{"formula": "InGa₃PSb₂As", "sg": "No. 25", "case": "-3% [001] uniaxial strain, lateral dimensions fixed", "xc": "r2SCAN", "lowest ω_opt(Γ) (< 0 if imaginary) [1/cm]": 56.70}
{"formula": "ReIr₅", "sg": "No. 65", "case": "biaxial ε∥ = +1.5%, (001) plane", "xc": "HSE06", "lowest ω_opt(Γ) (< 0 if imaginary) [1/cm]": 66.51}
{"formula": "CaSc₂AlO", "sg": "No. 123", "xc": "HSE12s", "lowest ω_opt(Γ) (< 0 if imaginary) [1/cm]": 164.5}
{"formula": "LiCuInAlTe₄", "sg": "No. 82", "case": "+1% [110] uniaxial strain", "xc": "r2SCAN", "lowest ω_opt(Γ) (< 0 if imaginary) [1/cm]": 52.30, "relative permittivity εr (electronic contribution, averaged over directions)": 7.753, "n_avg (long-wavelength limit, mean over directions)": 2.784}
{"formula": "MgAg₂GeO₄", "sg": "No. 82", "xc": "PET-MAD-S 1.6 (machine-learned potential)", "lowest ω_opt(Γ) (< 0 if imaginary) [1/cm]": 50.52}
{"formula": "Nb₆Cr", "sg": "No. 12", "case": "-0.5% [100] uniaxial strain", "xc": "SevenNet-l3i5 (machine-learned potential)", "lowest ω_opt(Γ) (< 0 if imaginary) [1/cm]": 83.46}
{"formula": "Na2ClBr", "sg": "R-3m", "xc": "PBEsol", "lowest ω_opt(Γ) (< 0 if imaginary) [1/cm]": 91.52, "relative permittivity εr (electronic contribution, averaged over directions)": 2.759, "n_avg (long-wavelength limit, mean over directions)": 1.661, "optical anisotropy Δn (ne − no)": -0.006}
{"formula": "Cs₂SeN₂", "sg": "No. 166", "xc": "PBEsol", "lowest ω_opt(Γ) (< 0 if imaginary) [1/cm]": 59.42}
{"formula": "Pt₂CuAl", "sg": "No. 139", "xc": "HSE06", "lowest ω_opt(Γ) (< 0 if imaginary) [1/cm]": 100.4}
{"formula": "Sr₂YBiO₆", "sg": "No. 12", "xc": "MACE-MPA-0 (machine-learned potential)", "lowest ω_opt(Γ) (< 0 if imaginary) [1/cm]": 46.70}
{"formula": "Tl₂BaSn₂Te₄", "sg": "No. 12", "case": "+3% [010] uniaxial strain, lateral dimensions fixed", "xc": "PBEsol", "lowest ω_opt(Γ) (< 0 if imaginary) [1/cm]": 19.27}
{"formula": "SrPbCu₂O₂Te₂", "sg": "No. 156", "xc": "rVV10", "lowest ω_opt(Γ) (< 0 if imaginary) [1/cm]": 30.99}
{"formula": "LuTeF", "sg": "No. 166", "xc": "PET-MAD-S 1.6 (machine-learned potential)", "lowest ω_opt(Γ) (< 0 if imaginary) [1/cm]": 30.10}
{"formula": "TaHf₂W₃", "sg": "No. 123", "case": "same cell size and shape as TaNb₂W₃", "xc": "HSE06", "lowest ω_opt(Γ) (< 0 if imaginary) [1/cm]": 58.92}
{"formula": "K₂Ag₂TiS₄", "sg": "No. 21", "xc": "PBEsol", "lowest ω_opt(Γ) (< 0 if imaginary) [1/cm]": 32.90, "relative permittivity εr (electronic contribution, averaged over directions)": 5.153, "n_avg (long-wavelength limit, mean over directions)": 2.270}
{"formula": "FePdAl₂", "sg": "No. 123", "xc": "r2SCAN", "lowest ω_opt(Γ) (< 0 if imaginary) [1/cm]": 148.7}
{"formula": "HfSn₂O₆", "sg": "No. 162", "case": "-1.2% [0001] uniaxial strain", "xc": "LC-ωPBE", "lowest ω_opt(Γ) (< 0 if imaginary) [1/cm]": 108.3}
{"formula": "ScCuOS", "sg": "No. 129", "xc": "PBEsol", "lowest ω_opt(Γ) (< 0 if imaginary) [1/cm]": 47.74, "relative permittivity εr (electronic contribution, averaged over directions)": 8.882, "n_avg (long-wavelength limit, mean over directions)": 2.980}
{"formula": "MgHfPd₂", "sg": "No. 225", "case": "biaxial ε∥ = +3%, (111) plane", "xc": "HSE06", "lowest ω_opt(Γ) (< 0 if imaginary) [1/cm]": 74.31}
{"formula": "AgLa₃Y₂", "sg": "No. 123", "xc": "PBEsol", "lowest ω_opt(Γ) (< 0 if imaginary) [1/cm]": 45.37}
{"formula": "LuGeS", "sg": "P4/nmm", "xc": "PET-MAD-S 1.6 (machine-learned potential)", "lowest ω_opt(Γ) (< 0 if imaginary) [1/cm]": 74.73}
{"formula": "Cu3Au-type PtCu₃", "case": "+3% [110] uniaxial strain", "xc": "r2SCAN", "lowest ω_opt(Γ) (< 0 if imaginary) [1/cm]": 129.2}
{"formula": "zirconium monotelluride (ZrTe)", "sg": "No. 129", "case": "biaxial ε∥ = -2.4%, (001) plane", "xc": "vdW-DF3-opt1", "lowest ω_opt(Γ) (< 0 if imaginary) [1/cm]": 76.58}
{"formula": "CsScTe₂", "sg": "No. 194", "xc": "r2SCAN", "lowest ω_opt(Γ) (< 0 if imaginary) [1/cm]": 31.02, "relative permittivity εr (electronic contribution, averaged over directions)": 6.926, "n_avg (long-wavelength limit, mean over directions)": 2.632}